Computed values

When Cu3Na3As2 (R-3m) is calculated with HSE, the computed band gap is 0.88 eV.